Formula & Symmetry & Case & Functional & Remark & γ$_{surf}$ [J/m²] \\
\hline
Sc$_{3}$In$_{2}$N$_{5}$(010) slab & Immm & 6.9 Å film & PBEsol & - & 1.07 \\
α-Hf(10$\bar{1}$0) slab & - & 11.0 Å film & r2SCAN & doubtful: it includes the strain energy of another functional's geometry & 2.11 \\
BaSn(100) slab & Cmcm & 8.1 Å film & MACE-MPA-0 (machine-learned potential) & - & 0.58 \\
InAlPAs(11$\bar{2}$0) slab & R3m & 8.2 Å film & MACE-MPA-0 (machine-learned potential) & - & 0.49 \\